Task: estimate the r²SCAN result for VW2Cr3 in P4/mmm, tetragonal.
Answer: elastic constant (C11) 452 GPa, elastic constant (C12) 120 GPa, elastic constant (C13) 116 GPa, elastic constant (C33) 452 GPa, elastic constant (C44) 88.4 GPa and elastic constant (C66) 92.5 GPa

Q: What does r2SCAN+U give for La2FeGeO6 in P-1, triclinic?
A: The elastic constant (C24) is -6.7 GPa, the elastic constant (C25) is -3.4 GPa, the elastic constant (C26) is -5.4 GPa, the elastic constant (C34) is -9.2 GPa, the elastic constant (C35) is -15.9 GPa and the elastic constant (C36) is -1.4 GPa.

Task: estimate the r²SCAN result for TlAgV2O6 in C2/c, monoclinic.
Answer: elastic constant (C11) 59.2 GPa, elastic constant (C12) 37.9 GPa, elastic constant (C13) 37.0 GPa, elastic constant (C22) 51.2 GPa, elastic constant (C23) 30.2 GPa and elastic constant (C33) 100 GPa

Q: What does r²SCAN give for Y2Cu4GaSi3 in P-4m2, tetragonal?
A: The elastic constant (C11) is 208 GPa, the elastic constant (C12) is 44.6 GPa, the elastic constant (C13) is 100 GPa, the elastic constant (C33) is 170 GPa, the elastic constant (C44) is 78.1 GPa and the elastic constant (C66) is 66.7 GPa.

Task: estimate the r²SCAN result for BaVS3 in Cc, monoclinic.
Answer: elastic constant (C46) 0.7 GPa

Q: What does r2SCAN+rVV10 give for Sn3SbSe6 in P21/m, monoclinic?
A: The elastic constant (C11) is 32.9 GPa, the elastic constant (C12) is 28.8 GPa, the elastic constant (C13) is 26.3 GPa, the elastic constant (C22) is 85.3 GPa, the elastic constant (C23) is 20.5 GPa and the elastic constant (C33) is 34.2 GPa.

Task: estimate the r²SCAN result for Ba2Zn(PO4)2 in C2/m, monoclinic.
Answer: elastic constant (C46) -2.0 GPa

Task: estimate the r²SCAN result for MgSc3Hf2N6 in C2/m.
Answer: elastic constant (C46) 1.4 GPa

Q: What does r²SCAN give for α-BP3N6?
A: The elastic constant (C11) is 405 GPa, the elastic constant (C12) is 51.8 GPa, the elastic constant (C13) is 134 GPa, the elastic constant (C22) is 443 GPa, the elastic constant (C23) is 61.2 GPa and the elastic constant (C33) is 353 GPa.

Task: estimate the r2SCAN+U result for KNiGa2(PO4)3·2H2O in C2/c.
Answer: elastic constant (C44) 34.4 GPa, elastic constant (C55) 44.1 GPa, elastic constant (C66) 37.3 GPa, elastic constant (C15) -20.3 GPa, elastic constant (C25) 8.9 GPa and elastic constant (C35) -3.5 GPa

Q: What does r²SCAN give for CaNiCuGa in R3m, rhombohedral?
A: The elastic constant (C11) is 175 GPa, the elastic constant (C12) is 68.2 GPa, the elastic constant (C13) is 22.7 GPa, the elastic constant (C33) is 97.2 GPa, the elastic constant (C44) is 15.4 GPa and the elastic constant (C14) is 1.0 GPa.

Task: estimate the r2SCAN+rVV10 result for IrPSeS3 in C2/m, monoclinic.
Answer: elastic constant (C46) 2.3 GPa